DFT results

Task: estimate the HSE06 result for tetragonal YFe2Ga2C (space group P4/mmm, No. 123) (-3% equibiaxial strain in (001)) (remark: without LO-TO splitting).
Answer: top zone-centre optical mode 672 cm⁻¹

Q: What does PBEsol give for tetragonal CdSn3Se4 (space group P4/mmm, No. 123) (shear strain of +1.5% between the [100] and [001] directions)?
A: The DOS within ~0.2 eV of EF is 0.122 states/eV per atom, the ΔE vs. the undeformed cell is 0.265 meV/atom and the σ_shear is 0.225 GPa.

Q: What does PET-OMat-S (machine-learned potential) give for monoclinic ZnHg3TeSe3 (space group Cm, No. 8)?
A: The bulk modulus is 42 GPa.

Q: What does r2SCAN give for orthorhombic MgSn3Se4 (space group Cmmm, No. 65)?
A: The ρ is 5.606 g cm⁻³, the mean nearest-neighbor separation is 2.899 Å, the lattice parameter a is 8.379 Å, the lattice parameter b is 11.81 Å, the cell parameter along the c axis is 4.169 Å and the average nearest-neighbor distance at the 6-coordinate Mg site is 2.845 Å.

Task: estimate the PBEsol result for ZrNi2Cu3 (space group P6/mmm) (on the lattice of ZrNi2Zn3).
Answer: ρλ figure of merit for basal-plane transport 19.53 10⁻¹⁶ Ω m² and product of resistivity and electron mean free path along the c direction 8.510 10⁻¹⁶ Ω m²

Q: What does r2SCAN give for SrSnP2O8 (space group C2/m) (remark: without LO-TO splitting)?
A: The top zone-centre optical mode is 1203 cm⁻¹.

Task: estimate the MACE-MPA-0 (machine-learned potential) result for In5PSb4 (space group R3m) (-3% biaxial strain in the (0001) plane).
Answer: frequency of the lowest Γ-point optical mode (negative values denote imaginary frequencies) 23.02 cm⁻¹

Q: What does r2SCAN give for trigonal ordered Mg0.125Zn0.875O (space group P3m1, No. 156) (-1.5% equibiaxial strain in (0001)) (remark: without LO-TO splitting)?
A: The top zone-centre optical mode is 572 cm⁻¹.

Q: What does PBEsol give for cubic Ti3Sn (space group Pm-3m, No. 221) (remark: without LO-TO splitting)?
A: The top zone-centre optical mode is 246 cm⁻¹.

Q: What does PET-MAD-S 1.6 (machine-learned potential) give for orthorhombic BaGeF4 (space group Amm2, No. 38)?
A: The frequency of the lowest Γ-point optical mode (negative values denote imaginary frequencies) is 79.63 cm⁻¹.

Task: estimate the B3LYP result for AlSiP (space group P3m1).
Answer: computed Eg (direct) 3.402 eV

Q: What does r2SCAN give for cubic CrCo3 (space group Pm-3m, No. 221)?
A: The ρ is 9.314 g cm⁻³, the mean nearest-neighbor separation is 2.434 Å, the lattice parameter a is 3.442 Å and the average nearest-neighbor distance at the 12-coordinate Co site is 2.434 Å.

Q: What does r2SCAN give for cubic Cu3AuIn8 (space group Pm-3m, No. 221)?
A: The polycrystalline transverse sound velocity is 1.823 km/s and the elastic Debye temperature θD is 218.6 K.

Q: What does PBEsol give for GaAl6Sb3As4 (space group C2/m) (remark: without LO-TO splitting)?
A: The top zone-centre optical mode is 278 cm⁻¹.

Task: estimate the MACE-MPA-0 (machine-learned potential) result for cubic LiYAuIn (space group F-43m, No. 216).
Answer: polycrystalline longitudinal elastic wave velocity vl 4.025 km/s, polycrystalline transverse sound velocity 2.200 km/s and elastic Debye temperature θD 267.6 K

Task: estimate the HSE06 result for monoclinic Al2In2PAsSb2 (space group Cm, No. 8).
Answer: computed bandgap 0.42 eV

Q: What does RPA@PBEsol give for L12 CrPd3 (space group Pm-3m) (remark: not the ground state; doubtful: it includes the strain energy of another functional's geometry)?
A: The E_f is -0.11 eV atom⁻¹.

Q: What does SG4 give for tetragonal BeZnS2 (space group I-42d, No. 122)?
A: The reciprocal of the direction-averaged inverse hole effective mass is 0.601 m_e, the G_VRH is 46.92 GPa, the VRH Young's modulus is 119.5 GPa, the C11 is 132.2 GPa and the C12 is 67.73 GPa.

Q: What does LDA give for hexagonal HfCu2 (space group P6/mmm, No. 191)?
A: The frequency of the lowest Γ-point optical mode (negative values denote imaginary frequencies) is 115.7 cm⁻¹.

Q: What does HSE06 give for rhombohedral InFeB2O6 (space group R-3, No. 148) (-1% uniaxial strain parallel to [11-20]) (remark: not the ground state)?
A: The net spin moment is 0.50 Bohr magnetons per atom.

Q: What does r2SCAN give for Pb3CdSe2Te2 (space group R-3m)?
A: The computed bandgap is 0.81 eV.

Task: estimate the HISS result for trigonal Hf6N2O (space group P-31m, No. 162).
Answer: computed bandgap 0.00 eV

Q: What does HSE06 give for orthorhombic Ti2Zn2Sn (space group Cmmm, No. 65)?
A: The bulk modulus is 114 GPa.

Task: estimate the MACE-MPA-0 (machine-learned potential) result for tetragonal TiCo2Al2 (space group I4/mmm, No. 139) (remark: doubtful: it relaxed to a cell whose proportions differ from the given one's by over 8%).
Answer: G_VRH 70.41 GPa, VRH Young's modulus 184.4 GPa, C11 214.3 GPa, C12 125.5 GPa, C13 147.9 GPa and C33 181.0 GPa

Task: estimate the MACE-MPA-0 (machine-learned potential) result for tetragonal Mg4CuAg (space group P4/mmm, No. 123).
Answer: volume 18.9 Å3/atom

Q: What does MEAM (force field) give for L12 VPt3 (-1.5% uniaxial strain parallel to [001]) (remark: without LO-TO splitting)?
A: The top zone-centre optical mode is 297 cm⁻¹.

Task: estimate the PBEsol result for tetragonal BaCuIn3 (space group I-4m2, No. 119) (remark: without LO-TO splitting).
Answer: top zone-centre optical mode 168 cm⁻¹

Task: estimate the GFN1-xTB (tight binding) result for orthorhombic Al5NP4 (space group Imm2, No. 44).
Answer: frequency of the lowest Γ-point optical mode (negative values denote imaginary frequencies) 93.49 cm⁻¹

Q: What does r²SCAN0 give for hexagonal SiC (space group P-6m2, No. 187) (pressure: 1 GPa)?
A: The computed bandgap is 3.33 eV.
Experiment gives SiC (21R) at ambient pressure a band gap of 2.85 eV (4 K, indirect, exciton energy gap (exciton binding energy not added)).

Q: What does r2SCAN give for trigonal TlSbTeO6 (space group P312, No. 149) (+2% equibiaxial strain in (0001))?
A: The lattice parameter a is 5.366 Å, the cell parameter along the c axis is 6.148 Å, the ρ is 5.955 g cm⁻³, the mean nearest-neighbor separation is 2.067 Å, the min. Te–1NN distance is 1.959 Å and the maximum first-shell Te–neighbour separation r_max is 1.959 Å.

Task: estimate the HSE06 result for A15 Ta3Au (space group Pm-3n, No. 223) (+1% uniaxial strain parallel to [001]).
Answer: computed bandgap 0.00 eV
In the lab, unstrained Ta3Au (A15, Pm-3n) shows a band gap of 0 eV (a metal, no gap).

Q: What does r2SCAN give for rhombohedral NiPtF6 (space group R-3, No. 148) (+1.5% equibiaxial strain in (10-10))?
A: The net spin moment is 0.25 Bohr magnetons per atom.
Measurements on unstrained NiPtF6 (LiSbF6 type, R-3) find a saturation moment per atom of 0.136 μB (4.2 K, magnetization vs 1/H).